First-principles data

SnAl₂O₄ (tin aluminum oxide) (Ama2, No. 40), Sn(Al)[0], supercell of 42 atoms
functional: DFT-r2SCAN
net μ_spin per cell: 1 μB
maximum site-projected spin moment: 0.175 μB

Ga3Al3P4As2 (P3m1), neutral Ga vacancy (site 1 of 3), 48-atom cell
functional: r2SCAN+D3(BJ)
remark: doubtful: the moment doesn't fit the electron count, so bands are partly filled on this k-mesh
net μ_spin per cell: 1.222 μB
maximum site-projected spin moment: 0.384 μB

vanadium(V) oxide (P2₁/c, No. 14), N(O) (site 3 of 3), doped with 10% nitrogen
functional: rVV10
net μ_spin per cell: 1 μB
maximum site-projected spin moment: 0.534 μB

InCuHfSe₃ (indium copper hafnium selenide) (Cmcm, No. 63), Cu(Hf)[0], supercell of 36 atoms
functional: r2SCAN+rVV10
remark: doubtful: the moment doesn't fit the electron count, so bands are partly filled on this k-mesh
net μ_spin per cell: 0.628 μB
maximum site-projected spin moment: 0.152 μB

ordered ZnS₀.₃₇₅Te₀.₆₂₅ (Pm, No. 6), V(Zn)[0] (site 8 of 8), supercell of 32 atoms
functional: DFT-PBEsol
remark: doubtful
net μ_spin per cell: 0.378 μB
maximum site-projected spin moment: 0.076 μB

BCrF₆In (P1, No. 1), O(F) (site 4 of 6), doped with 16.7% oxygen
functional: OFR2
net μ_spin per cell: 3 μB
maximum site-projected spin moment: 2.982 μB

O₈Si₃Zr (Cmmm, No. 65), V(Si)[0] (site 2 of 2), supercell of 24 atoms
functional: SCAN+rVV10
net μ_spin per cell: 4 μB
maximum site-projected spin moment: 0.654 μB

β-silicon carbide, vanadium substituting for Si, 1-in-27 replacement
functional: TASK
net μ_spin per cell: 1 μB
maximum site-projected spin moment: 1.081 μB